Q: What does r2SCAN meta-GGA give for orthorhombic LiBaMg (No. 63)?
A: The heat of formation is 0.0 eV/atom.